First-principles data

[hybrid DFT (HSE06)] Au4Ge3MgSr2 [C222]: density of states within about 0.4 eV of the Fermi level = 0.341 states/eV per atom
[PET-OMat-S (machine-learned potential)] CoMgRuSi [F-43m], (110) surface, 8.2 Å slab: surface energy = 1.52 J/m2
[MACE-MPA-0+D3(BJ) (machine-learned potential)] CaTiPbO5 [P-1]: formation energy = -2.43 eV/atom
[hybrid DFT (HSE06)] CuTiGe [Pnma], (010) surface, 7.6 Å film: work function = 4.31 eV
[DFT (r2SCAN)] AsCl6K2Tl [R3], neutral Tl self-interstitial (Tl_i), 30 atoms/cell: calculated widest gap near the Fermi level = 2.307 eV, calculated gap between filled and empty levels = 0.000 eV
[rVV10] β-ITe [C2/m], freestanding sheet, 1 ML: electron affinity = 4.98 eV
[DFT (r2SCAN)] Bi3SbSe6 [P21/m], (010) surface, 8.2 Å slab: electron affinity = 3.85 eV
[DFT (PBEsol)] N3Sc2Zr2, (001)-oriented film, film thickness ~11 Å, plane indexed on the ordered lattice, Hf replacing the outermost Zr atoms: mean distance to the nearest neighbour = 2.139 Å, height between the outermost atoms = 9.125 Å, distance from a replaced site to the nearest atom of the rest of the film = 2.043 Å
[DFT (r2SCAN)] FePSe [P21/c], Te-on-P substitution (Te_P), site fraction 1/12: substitution energy = 1.16 eV
[hybrid DFT (HSE06)] Ga2In9Mg [P4/mmm]: density of states within about 0.4 eV of the Fermi level = 0.368 states/eV per atom
[hybrid DFT (HSE06)] Pd2SrY [Pm]: density of states within about 0.4 eV of the Fermi level = 0.420 states/eV per atom
[rev-vdW-DF2] TiTaMoAl [P4mm] (remark: doubtful: it includes the strain energy of another functional's geometry): formation energy = -0.28 eV/atom
[r2SCAN+rVV10] AsS2Sb2 [C2/m], Ga-on-As substitution (Ga_As), x_Ga = 25%: lattice constant a = 10.97 Å, lattice constant b = 4.017 Å, lattice constant c = 12.48 Å, mean distance from the doped site to its 3 nearest neighbours = 2.557 Å, change in volume per atom = 1.765 %
[DFT (r2SCAN)] Co2SnTi [P4/mmm], (110) surface, 8.7 Å slab (remark: doubtful): work function = 4.42 eV
[DFT (PBEsol)] Mo4Ti [R-3m]: density of states within about 0.2 eV of the Fermi level = 0.544 states/eV per atom
[r2SCAN+SOC] FrGaP [Immm], (100) surface, 7.7 Å film: ionization potential = 2.61 eV
[DFT (r2SCAN)] BeS4Zn3 [I-42m]: lattice constant a = 5.262 Å, lattice constant c = 10.48 Å
[DFT (PBEsol)] Al3CuPd4 [P4/mmm], neutral Pd-on-Al antisite (Pd_Al) (14-fold site), relative to the pure elements, supercell of 32 atoms: formation energy = 1.31 eV
[vdW-DF3-opt2] CGe3Si2 [I-4m2], (100) surface, 5.5 Å slab, dangling bonds saturated with H: calculated band gap = 0.45 eV
[WC] AlGa2Ru3, (010)-oriented film, slab thickness ca. 13 Å, Miller indices {110} referred to the underlying cubic lattice: density of states within about 0.2 eV of the Fermi level = 1.013 states/eV per atom
[PBEsol+D3] In3GaSe4 [R3m], neutral Ga vacancy, 32-atom cell (remark: doubtful): net spin moment of the cell = 0.953 μB
[mBEEF] ordered Cd0.6Hg0.2Zn0.2S [P1], neutral Zn-on-Cd antisite (Zn_Cd) (site 1 of 3), relative to the pure elements, supercell of 30 atoms (remark: doubtful: it includes the strain energy of another functional's geometry): formation energy = -0.23 eV
[mBEEF] ordered In0.5Al0.5P0.25As0.75 [P3m1], neutral As-on-In antisite (As_In) (site 2 of 2), 32 atoms/cell: calculated widest gap near the Fermi level = 0.453 eV, calculated gap between filled and empty levels = 0.453 eV
[v2-sregTM] Pd13Ni2 [P-1]: density of states within about 0.4 eV of the Fermi level = 1.321 states/eV per atom, spin polarisation near the Fermi level = -33.42 %, largest spin moment on one atom = 1.112 μB
[DFT (r2SCAN)] Ba3Au [Cmcm], neutral Au vacancy, 24-atom cell: density of states within about 0.4 eV of the Fermi level = 1.264 states/eV per atom
[r2SCAN+rVV10] Ge4Rh [P3121], (10-10) surface, 14.3 Å slab: surface energy = 1.30 J/m2
[DFT (PBEsol)] YMnVSi2 [I-4m2] (remark: doubtful): formation energy = -0.64 eV/atom
[PET-MAD-S 1.6 (machine-learned potential)] Au4InSc5 [P4/mmm], neutral Sc-on-Au antisite (Sc_Au) (site 1 of 2), relative to the pure elements, supercell of 40 atoms: formation energy = 1.82 eV
[hybrid DFT (HSE06)] Al5AsBi3InP2 [P1]: calculated band gap = 0.51 eV
[vdW-DF-C09] La4O2Sn3Sr2 [I4/mmm] (remark: doubtful: it includes the strain energy of another functional's geometry): formation energy = -1.60 eV/atom
[optB88-vdW] MgHg3Te4 [I-42m], Cd substituting for Hg (site 1 of 2), 1 in 12: calculated gap between filled and empty levels = 0.000 eV
[hybrid DFT (HSE06)] double perovskite La2MgO6Zr, (010) surface, 5.8 Å slab: surface energy = 1.11 J/m2